First-principles data

The (100) facet of SrAg4 (space group No. 139) (4.3-Å-thick slab) was studied in r2SCAN meta-GGA (remark: doubtful), where its density of states within about 0.2 eV of the Fermi level equals 0.159 states/eV per atom.

The (010) facet of Au2Ag7Ga2 (space group No. 12) (4.0-Å-thick slab) was studied in r2SCAN meta-GGA (remark: doubtful), where its density of states within about 0.2 eV of the Fermi level equals 0.363 states/eV per atom.

The (001) surface of RhGe (space group Pnma) (9.7 Å film) was studied in DFT (PBEsol), where its density of states within about 0.2 eV of the Fermi level equals 0.541 states/eV per atom.

The (100) surface of Zr2Co2Au (space group P4/mbm) (10.4 Å film) was studied in DFT (PBEsol), where its density of states within about 0.2 eV of the Fermi level equals 1.059 states/eV per atom.

Within BEEF-vdW, the (100) surface of CeRh2B2C (space group I4/mmm) (5.7 Å film) (remark: doubtful: the average over energy may be far from the value at the Fermi level itself, and can even change the other way) is found to have a density of states within about 0.2 eV of the Fermi level of 1.982 states/eV per atom.

Within HSE06 hybrid DFT, the (100) facet of CoNiCu (space group No. 129) (3.7-Å-thick slab) is found to have a density of states within about 0.2 eV of the Fermi level of 0.311 states/eV per atom, a spin polarisation near the Fermi level of -16.10 % and a largest spin moment on one atom of 2.196 μB.

The (100) facet of TaWMo (space group No. 107) (12.7-Å-thick slab) was studied in r2SCAN meta-GGA, where its density of states within about 0.2 eV of the Fermi level equals 0.750 states/eV per atom.

Ti3Se2 (space group No. 139) was studied in r2SCAN meta-GGA, where its density of states within about 0.2 eV of the Fermi level equals 0.417 states/eV per atom.

Within HISS, Mo5Pt4 (space group No. 139) is found to have a density of states within about 0.2 eV of the Fermi level of 0.568 states/eV per atom.

The (110) facet of ScNiSn (space group No. 216) (10.8-Å-thick slab) was studied in vdW-DF-cx, where its density of states within about 0.2 eV of the Fermi level equals 0.760 states/eV per atom.

The (100) facet of Sc5SiS5 (space group No. 12) (5.5-Å-thick slab) was studied in HSE06 hybrid DFT, where its density of states within about 0.2 eV of the Fermi level equals 0.194 states/eV per atom.

The (100) facet of PdFeOTe (space group No. 129) (5.8-Å-thick slab) was studied in LDA+SOC, where its density of states within about 0.2 eV of the Fermi level equals 0.800 states/eV per atom, its largest spin moment on one atom equals 3.080 μB and its largest orbital moment on one atom, in size equals 0.056 μB.

Within GAM, the (001) facet of Y2Zr2N3 (space group No. 12) (11.1-Å-thick slab) is found to have a density of states within about 0.2 eV of the Fermi level of 0.645 states/eV per atom.

Within DFT (PBEsol), the (100) facet of MgTaRh2 (space group No. 139) (8.4-Å-thick slab) is found to have a density of states within about 0.2 eV of the Fermi level of 0.829 states/eV per atom.

Within HSE06 hybrid DFT, the (11-20) facet of IrCu3Al6 (space group No. 156) (4.1-Å-thick slab) is found to have a density of states within about 0.2 eV of the Fermi level of 0.378 states/eV per atom.

Within rMS-RPBEl, CeCuAl (space group No. 189) is found to have a density of states within about 0.2 eV of the Fermi level of 1.914 states/eV per atom, a spin polarisation near the Fermi level of 74.02 % and a largest spin moment on one atom of 0.714 μB.

Within TM, a (001) film of Ra2AuO3 (about 13 Å thick (on the ordered crystal's own axes), with Ca for the outermost Ra) is found to have a density of states within about 0.2 eV of the Fermi level of 0.075 states/eV per atom.

A (100)-oriented slab of HfAu4Ga (~7 Å thick ({110} of the parent tetragonal lattice)) was studied in DFT-LDA (remark: doubtful), where its density of states within about 0.2 eV of the Fermi level equals 0.446 states/eV per atom.

The (110) facet of DyPtSb (space group No. 216) (4.6-Å-thick slab) was studied in DFT (PBEsol), where its density of states within about 0.2 eV of the Fermi level equals 2.906 states/eV per atom, its spin polarisation near the Fermi level equals -83.40 % and its largest spin moment on one atom equals 4.607 μB.

A (110) film of BaGa2Al4 (about 9 Å thick (on the ordered crystal's own axes)) was studied in WC (remark: doubtful), where its density of states within about 0.2 eV of the Fermi level equals 0.376 states/eV per atom.

Within HISS, the (100) facet of CaPtPdGa2 (space group No. 129) (4.1-Å-thick slab) is found to have a density of states within about 0.2 eV of the Fermi level of 0.352 states/eV per atom.

The (311) facet of PtAg3 (space group No. 221) (4.8-Å-thick slab) was studied in r2SCAN meta-GGA (remark: doubtful), where its density of states within about 0.2 eV of the Fermi level equals 0.313 states/eV per atom.

Within HSE06 hybrid DFT, the (100) facet of LaAg2Al2 (space group No. 129) (13.2-Å-thick slab) is found to have a density of states within about 0.2 eV of the Fermi level of 0.568 states/eV per atom.

Within r2SCAN meta-GGA, the (11-20) facet of Mg4RhAu2Ag (space group No. 166) (4.5-Å-thick slab) (remark: doubtful) is found to have a density of states within about 0.2 eV of the Fermi level of 0.466 states/eV per atom.

Within DFT (PBEsol), the (110) facet of Nb2VW (space group No. 225) (9.0-Å-thick slab) is found to have a density of states within about 0.2 eV of the Fermi level of 1.160 states/eV per atom.

Within v2-sregTM, the (0001) facet of rhombohedral trinickel diselenide (space group No. 155) (4.7-Å-thick slab) is found to have a density of states within about 0.2 eV of the Fermi level of 1.394 states/eV per atom.

Within HSE06 hybrid DFT, the (100) surface of SrZn2GeSi (space group I4mm) (8.7 Å film) (remark: doubtful) is found to have a density of states within about 0.2 eV of the Fermi level of 0.239 states/eV per atom.

Within r2SCAN+rVV10, the (10-10) surface of Sr6Pt2Au (space group P-31m) (12.9 Å film) (remark: doubtful) is found to have a density of states within about 0.2 eV of the Fermi level of 0.492 states/eV per atom.

Within r2SCAN+rVV10, 1T-TaTe2 (space group P-3m1) is found to have a density of states within about 0.2 eV of the Fermi level of 0.574 states/eV per atom and a mean Fermi velocity of 5.206 10⁵ m/s.

Within mBEEF, NiAs-type titanium(II) sulfide is found to have a density of states within about 0.2 eV of the Fermi level of 0.611 states/eV per atom and a mean Fermi velocity of 2.753 10⁵ m/s.

Within r2SCAN+SOC, the (010) facet of Hf2ZrIrAu2Al3 (space group No. 38) (17.5-Å-thick slab) is found to have a density of states within about 0.2 eV of the Fermi level of 0.487 states/eV per atom.

Within r2SCAN meta-GGA, the (100) facet of LaRhPF (space group No. 129) (3.9-Å-thick slab) is found to have a density of states within about 0.2 eV of the Fermi level of 0.383 states/eV per atom.